TlHgO (thallium mercury oxide) in C2/m, No. 12, 300 K / r2SCAN+rVV10 / κ_L: 2.0 W/m-K / k_L (no isotope scattering): 2.0 W/m-K / lattice thermal conductivity of a polycrystal with 100 nm grains: 1.6 W/m-K / thermal diffusivity α (lattice only): 1.2 mm²/s / isochoric volumetric heat capacity: 1.66 MJ/(m³ K) / specific-heat-weighted anharmonic phonon linewidth in percent of frequency: 3.5
51R-silicon carbide / DFT-r2SCAN / elastic tensor component C11: 526 GPa / elastic tensor component C12: 110 GPa / elastic tensor component C13: 51.4 GPa / elastic tensor component C33: 576 GPa / elastic tensor component C44: 172 GPa / elastic tensor component C14: 3.1 GPa
bismuth oxyselenide in C2/c, No. 15, electrons in the conduction band / HSE06 + spin-orbit coupling / S (600 K, doping 1e+18 cm⁻³): -518 μV K⁻¹ / S (600 K, doping 1e+19 cm⁻³): -322 μV K⁻¹ / S (600 K, doping 1e+20 cm⁻³): -143 μV K⁻¹ / S (600 K, doping 1e+21 cm⁻³): -43 μV K⁻¹
MgHg2Cd2Te5 in I-4m2, at 300 K / r2SCAN+rVV10 / κ_L,a: 0.76 W/m-K / κ_ph ∥ b: 0.76 W/m-K / lattice thermal conductivity along [001]: 0.53 W/m-K
Ca2LaAgF8 (calcium lanthanum silver fluoride) in I4/mmm, No. 139 / DFT-r2SCAN / highest polar LO phonon frequency: 442 cm^-1
D019 Fe3Ge in P63/mmc, No. 194, 300 K / DFT-r2SCAN / 50% thermal conductivity accumulation frequency: 103 cm^-1 / 90% thermal conductivity accumulation frequency: 197 cm^-1
NaBa4B3N6 in Im-3m, No. 229 / DFT-r2SCAN / highest phonon frequency ω_max: 1706 cm^-1 / highest zone-center longitudinal optical phonon frequency: 1687 cm^-1 / centroid of the phonon DOS: 395 cm^-1 / Debye temperature from the mean phonon frequency: 758 K / largest gap in the phonon spectrum: 616 cm^-1 / zero-point energy: 73.4 meV per atom
FeTiTe (iron titanium telluride) in F-43m, No. 216 / DFT-r2SCAN / average LO phonon energy: 45 meV
CsPaOS2 in P21/m, No. 11, 300 K / r2SCAN+rVV10 / 50% thermal conductivity accumulation frequency: 37 cm^-1 / 90% thermal conductivity accumulation frequency: 202 cm^-1
Cu2ZnTiS4 (copper zinc titanium sulfide) in I-42m, No. 121 / r2SCAN + spin-orbit coupling (remark: The undoped crystal's own electrons and holes change the coefficient by 10 μV/K or more up to 10¹⁸ per cm³ at 600 K and up to 10¹⁹ at 900 K, and the second set's often at heavier doping and lower temperature too. Those values, of which some even have their sign reversed, hang on the gap, and on giving electrons and holes the same relaxation time. r2SCAN usually makes a gap too narrow. HSE06 gives these bands a gap of 1.64 eV) / intrinsic carrier concentration at 600 K: 2.2e+17 cm⁻³ / intrinsic carrier concentration at 900 K: 5e+18 cm⁻³
ordered Ga0.5Al0.5N in P3m1, No. 156 / DFT-r2SCAN / fixed-lattice dE_CBM/dT at 300 K: -0.19 meV/K / zero-point shift ΔE_CBM excluding lattice expansion: -120 meV / electron–phonon renormalisation of the conduction band minimum at 300 K with fixed lattice parameters: -150 meV
K4MgBr6 in R-3c / r2SCAN+rVV10 / square root of the c-axis mean-square displacement (MSD) of K at 298 K: 0.161 Å / rms displacement of K perpendicular to c at 298 K: 0.173 Å / square root of the c-axis mean-square displacement (MSD) of Mg at 298 K: 0.126 Å / rms displacement of Mg perpendicular to c at 298 K: 0.132 Å / square root of the c-axis mean-square displacement (MSD) of Br at 298 K: 0.145 Å / rms displacement of Br perpendicular to c at 298 K: 0.149 Å